Simulation summary

At the transition-state theory on HSE06-D3(BJ)//r²SCAN+rVV10 level, NH3 adsorbed on a full inhibitor layer of bis(dimethylamino)dimethylsilane (bound by SiMe2(NMe2)2 + H* → SiC4H12N* + C2H7N; 0.7 per nm²) on methylated a-SiO2 (SiOCH model) with 2.8 Si-CH3 and 1.4 OH per nm² (1.45 nm² cell) (remark: r2SCAN+rVV10 missed its lab check on layers' densities and losses; one patch of a glass that a learned potential made; the slab may have a lower form) shows a Arrhenius activation energy of molecular desorption (250 °C) of 0.25 eV, a log10 of the rate constant of molecular desorption in s⁻¹ (150 °C) of 11.1, a log10 of the rate constant of molecular desorption in s⁻¹ (250 °C) of 11.7, a log10 of the rate constant of molecular desorption in s⁻¹ (350 °C) of 12.0 and a log10 of the rate constant of molecular desorption in s⁻¹ (450 °C) of 12.3.
At the HSE06 on r²SCAN geometries level, an O atom (bonded to 1 Ga and 3 Zn at 1.92 to 2.15 Å) in amorphous GaZnO_x (Ga/Zn = 1/5) (defect-free, quenched sample 1) (remark: such values missed their lab check; a learned potential made the glass) shows a quadrupole coupling C_Q of ¹⁷O of -2.44 MHz.
At the r²SCAN ΔSCF level, the Se–S complex (Se_Si–S_Si) in diamond cubic Si (space group Fd-3m) (charge 0, atom: Si with 1 S at 2.30 Å and 3 Si at 2.33 to 2.35 Å, 2.3 Å from the defect) (remark: such values missed their lab check; one k-point can split like atoms by about 0.3 eV; the frozen core may make Si's shifts 10 to 20% too large) shows an initial-state part of the Si 2p shift (relative to the perfect crystal) of 0.69 eV.
According to r²SCAN ΔSCF on r²SCAN+rVV10 geometries, a C atom (bonded to N and 3 C; one of 2 alike) of intact adsorbed SiH2(NHtBu)2 on hydroxylated monoclinic HfO2 (-111) facet with 2.3 terminal OH and 2.3 μ-OH groups per nm² (coverage 0.76 per nm²) (remark: its lab check passed, but had no case like this) has a core-level C 1s binding energy (from the vacuum level of the adsorbate-free surface, calibrated to one measured line) of 290.73 eV.